tetragonal Al$_{2}$CuLiTe$_{4}$ [I$\bar{4}$, no. 82] by AMSET without the carriers' screening of phonons (r²SCAN's bands fitted to HSE06's, with spin-orbit coupling) → relative contribution of polar optical phonons to hole scattering in the pure crystal at 300 K 96 %, AMSET peak σS² along the most favorable axis divided by σS² along the least favorable axis at equal p-type doping and 300 K 1.1, maximum p-type power factor along the best axis at 300 K from AMSET 9.8 μW/(cm K²), p-type conductivity at p = 10¹⁹ cm⁻³ and 300 K (AMSET) 76 S/cm, hole mobility at p = 10¹⁹ cm⁻³ and 300 K (AMSET) 47 cm²/(V s)
orthorhombic HgMgSe$_{2}$ [Pmn2$_{1}$, no. 31] by AMSET without the carriers' screening of phonons (r²SCAN's bands fitted to HSE06's, with spin-orbit coupling) → relative contribution of polar optical phonons to hole scattering in the pure crystal at 300 K 95 %, AMSET peak σS² along the most favorable axis divided by σS² along the least favorable axis at equal p-type doping and 300 K 107.2, maximum p-type power factor along the best axis at 300 K from AMSET 11.2 μW/(cm K²), p-type conductivity at p = 10¹⁹ cm⁻³ and 300 K (AMSET) 26 S/cm, hole mobility at p = 10¹⁹ cm⁻³ and 300 K (AMSET) 17 cm²/(V s)
monoclinic CdTe$_{3}$Zn$_{2}$ [Cc, no. 9] by AMSET without the carriers' screening of phonons (r²SCAN's bands fitted to HSE06's, with spin-orbit coupling) → relative contribution of polar optical phonons to hole scattering in the pure crystal at 300 K 94 %, AMSET peak σS² along the most favorable axis divided by σS² along the least favorable axis at equal p-type doping and 300 K 1.0, maximum p-type power factor along the best axis at 300 K from AMSET 7.7 μW/(cm K²), p-type conductivity at p = 10¹⁹ cm⁻³ and 300 K (AMSET) 77 S/cm, hole mobility at p = 10¹⁹ cm⁻³ and 300 K (AMSET) 48 cm²/(V s)
HgZn2Se3 [Cc] by AMSET (r²SCAN's bands fitted to HSE06's, with spin-orbit coupling) → relative contribution of polar optical phonons to hole scattering in the pure crystal at 300 K 97 %, AMSET peak σS² along the most favorable axis divided by σS² along the least favorable axis at equal p-type doping and 300 K 1.1, maximum p-type power factor along the best axis at 300 K from AMSET 18.9 μW/(cm K²), p-type conductivity at p = 10¹⁹ cm⁻³ and 300 K (AMSET) 74 S/cm, hole mobility at p = 10¹⁹ cm⁻³ and 300 K (AMSET) 46 cm²/(V s)
orthorhombic S$_{4}$Sc$_{2}$Sr [Pnma, no. 62] by AMSET without the carriers' screening of phonons (r²SCAN's bands fitted to HSE06's, with spin-orbit coupling) → relative contribution of polar optical phonons to hole scattering in the pure crystal at 300 K 99 %, AMSET peak σS² along the most favorable axis divided by σS² along the least favorable axis at equal p-type doping and 300 K 3.7, maximum p-type power factor along the best axis at 300 K from AMSET 4.1 μW/(cm K²), p-type conductivity at p = 10¹⁹ cm⁻³ and 300 K (AMSET) 33 S/cm, hole mobility at p = 10¹⁹ cm⁻³ and 300 K (AMSET) 21 cm²/(V s)
tetragonal Cu$_{2}$O$_{2}$Sr [I4$_{1}$/amd, no. 141] by AMSET without the carriers' screening of phonons (r²SCAN's bands fitted to HSE06's, with spin-orbit coupling) → relative contribution of polar optical phonons to hole scattering in the pure crystal at 300 K 99 %, AMSET peak σS² along the most favorable axis divided by σS² along the least favorable axis at equal p-type doping and 300 K 2.7, maximum p-type power factor along the best axis at 300 K from AMSET 2.3 μW/(cm K²), p-type conductivity at p = 10¹⁹ cm⁻³ and 300 K (AMSET) 4 S/cm, hole mobility at p = 10¹⁹ cm⁻³ and 300 K (AMSET) 2 cm²/(V s)
rhombohedral CaIn$_{2}$N$_{2}$ [R$\bar{3}$m, no. 166] by AMSET without the carriers' screening of phonons (r²SCAN's bands fitted to HSE06's, with spin-orbit coupling) → relative contribution of polar optical phonons to hole scattering in the pure crystal at 300 K 78 %, AMSET peak σS² along the most favorable axis divided by σS² along the least favorable axis at equal p-type doping and 300 K 12.6, maximum p-type power factor along the best axis at 300 K from AMSET 38.9 μW/(cm K²), p-type conductivity at p = 10¹⁹ cm⁻³ and 300 K (AMSET) 134 S/cm, hole mobility at p = 10¹⁹ cm⁻³ and 300 K (AMSET) 84 cm²/(V s)
Ga4SiSb2Te [I-42m] by AMSET without the carriers' screening of phonons (r²SCAN's bands fitted to HSE06's, with spin-orbit coupling) → relative contribution of polar optical phonons to hole scattering in the pure crystal at 300 K 85 %, AMSET peak σS² along the most favorable axis divided by σS² along the least favorable axis at equal p-type doping and 300 K 1.0, maximum p-type power factor along the best axis at 300 K from AMSET 19.1 μW/(cm K²), p-type conductivity at p = 10¹⁹ cm⁻³ and 300 K (AMSET) 323 S/cm, hole mobility at p = 10¹⁹ cm⁻³ and 300 K (AMSET) 202 cm²/(V s)
monoclinic HfSe$_{4}$Te [P2/m, no. 10] by AMSET without the carriers' screening of phonons (r²SCAN's bands fitted to HSE06's, with spin-orbit coupling) → relative contribution of polar optical phonons to hole scattering in the pure crystal at 300 K 98 %, AMSET peak σS² along the most favorable axis divided by σS² along the least favorable axis at equal p-type doping and 300 K 7.5, maximum p-type power factor along the best axis at 300 K from AMSET 16.9 μW/(cm K²), p-type conductivity at p = 10¹⁹ cm⁻³ and 300 K (AMSET) 132 S/cm, hole mobility at p = 10¹⁹ cm⁻³ and 300 K (AMSET) 82 cm²/(V s)
tellurobismuthite (bismuth telluride), temperature: 300, bands: hse06, carriers: holes, doping: 19 by AMSET without the carriers' screening of phonons (r²SCAN's bands fitted to HSE06's, with spin-orbit coupling) → relative contribution of polar optical phonons to hole scattering in the pure crystal at 300 K 85 %, polar optical phonon scattering rate of holes in the pure crystal at 300 K 50.6 per ps, p-type conductivity at p = 10¹⁹ cm⁻³ and 300 K (AMSET) 215 S/cm, thermoelectric power from AMSET for 10¹⁹ holes/cm³ at 300 K 220 uV/K